Simulation summary

Task: estimate the rev-vdW-DF2//r2SCAN+rVV10 result for the reaction O-H* + Ru(PhEt)(Et-chd) → O-Ru(PhEt)(Et-chd·H)* (Ru(PhEt)(Et-chd) = (1-ethyl-1,4-cyclohexadiene)(ethylbenzene)ruthenium) on hydroxylated monoclinic ZrO₂(1̄11) facet bearing 4.5 bridging OH groups per square nanometer (1.33 nm² of surface per supercell) (remark: not checked against measurements).
Answer: reaction energy with the products still adsorbed, referenced to the separated reactants -0.07 eV